| Compound | Space group | Theory | Result |
|---|---|---|---|
| Au₂Sc₅ | #72 | r²SCAN | N(EF) with SOC 0.47 per eV per atom |
| AuPd₄La₂Ge₃ | #115 | r²SCAN | real dielectric function ε1(633 nm) -2.5; imaginary relative permittivity (2nk) at 633 nm 12 |
| Ga₂Co₃Y | #191 | r²SCAN | zz component of the Ga electric-field-gradient tensor in its principal axis system -9.73 ×10²¹ V/m²; ηQ(Ga) 0.81; magnitude of CQ(Ga) 40.2 MHz; highest pure quadrupole resonance frequency of gallium 22.2 MHz |
| Sc3MgC4 | Immm | r²SCAN | avg. Im ε_inter for λ from 800 to 2500 nm 22 |
| ZnCaBaSb₂ | #36 | r2SCAN+rVV10 | Bader partial charge averaged over Ba sites 1.31 e; Bader partial charge averaged over Ca sites 1.38 e; Bader partial charge averaged over Zn sites 0.17 e; Bader partial charge averaged over Sb sites -1.43 e |
| Ta₂Y₂GeSi | #99 | r²SCAN | 4p orbital population per Ge atom (occupied states) 3.2; normalized first moment of the occupied Ge 4p projected density of states about EF -2.71 eV; 3p orbital population per Si atom (occupied states) 3.1; normalized first moment of the occupied Si 3p projected density of states about EF -2.70 eV |
| Zn₂HfSc₂ | #63 | r²SCAN | N_3d(EF) of Sc in states/(eV·Sc atom) 1.19; N_5d(EF) of Hf in states/(eV·Hf atom) 1.25; N_3d(EF) of Zn in states/(eV·Zn atom) 0.026 |
| LaYPS | R3m | r²SCAN | ratio of absorption cross-section to particle volume for a small sphere suspended in water at wavelengths of 400 to 700 nm 8.6 μm²/μm³; ratio of absorption cross-section to particle volume for a small sphere suspended in water at wavelengths of 700 to 1350 nm 29 μm²/μm³ |